Calculated properties

A Rh_Ni center in dinickel silicide (Pnma) (most stable of the symmetry-inequivalent sites) was studied in r2SCAN meta-GGA, where its QTAIM atomic charge q(Rh) equals -0.73 e, its Rh magnetic moment equals 0 μ_B, its trace of the relaxation volume tensor equals 4.3 Å^3, its nearest Rh–Si separation equals 2.37 Å and its nearest Rh–Ni separation equals 2.60 Å.
Rh migration by the interstitial mechanism in W (Pm-3n) was studied in r2SCAN meta-GGA, where its net atomic charge of Rh from Bader analysis, lowest-energy state equals -1.19 e, its magnetic moment of the rhodium atom in the minimum-energy configuration equals 0 μ_B, its ΔV_rel (ground state) equals 21.3 Å^3 and its shortest Rh–W interatomic distance in the most stable configuration equals 2.31 Å.
Within r2SCAN meta-GGA, one excess Rh atom in hafnium carbide (Fm3̄m) (on a C site, having kicked out the C atom) is found to have a QTAIM atomic charge q(Rh) of -1.11 e, a Rh magnetic moment of 0 μ_B, a trace of the relaxation volume tensor of 20.7 Å^3, a nearest Rh–C separation of 2.08 Å and a nearest Rh–Hf separation of 2.50 Å.
Vacancy-mediated rhodium diffusion in molybdenum mononitride (Pnma) (replacing molybdenum, paired with a molybdenum vacancy, with b < c < a) was studied in r2SCAN meta-GGA, where its net atomic charge of Rh from Bader analysis, lowest-energy state equals 0.66 e, its magnetic moment of the rhodium atom in the minimum-energy configuration equals 0 μ_B, its ΔV_rel (ground state) equals -4.6 Å^3 and its shortest Rh–N interatomic distance in the most stable configuration equals 2.05 Å.
Within r2SCAN meta-GGA, an extra Rh atom in amorphous Si4O5N2 (charge +2, mean over cells' lowest sites) (remark: a learned potential made the glass) is found to have an electrons lost by Rh according to Bader charge analysis of 0.68 e and a total spin magnetic moment of 1 μ_B.
Within r2SCAN meta-GGA, interstitial Rh in amorphous As₂Se₃ (for q = +1, averaged over cells with only the lowest-energy site of each counted) (remark: a learned potential made the glass; the guest binds to a flaw of the glass in some cells) is found to have an electrons lost by Rh according to Bader charge analysis of 0.18 e and a total spin magnetic moment of 0.0 μ_B.
Within r2SCAN meta-GGA, Rh migration by the interstitial mechanism in WN (Pm-3m) is found to have a net atomic charge of Rh from Bader analysis, lowest-energy state of 0.91 e, a magnetic moment of the rhodium atom in the minimum-energy configuration of 0 μ_B, a ΔV_rel (ground state) of 10.3 Å^3 and a shortest Rh–N interatomic distance in the most stable configuration of 2.07 Å.
A surface Rh atom (bonded to 9 Rh, and to Cl and Ta of the adsorbate; 0.1 Å above the adsorbate-free surface's top heavy atom; one of 2 alike) beside the adsorbed product of the step TaCl5 → TaCl4* + Cl* on bare Rh(111) (coverage 1.01 per nm²) was studied in r2SCAN on r2SCAN+rVV10 geometries (remark: the product may have lower forms), where its ground-state Bader charge of Rh equals -0.04 e and its Bader charge of Rh with the core hole (hole charge included) equals -0.14 e.
Within r2SCAN meta-GGA, vacancy-mediated rhodium diffusion in trimolybdenum silicide (Pm3̄n) (substituting for Mo, as a complex with a vacant Mo site) is found to have a q_Bader(Rh) at the transition state of -0.76 e, a transition-state rhodium magnetic moment of 0 μ_B, a saddle-point relaxation volume of -3.4 Å^3, a shortest Rh–Si separation in the transition-state geometry of 2.47 Å and a shortest Rh–Mo separation in the transition-state geometry of 2.55 Å.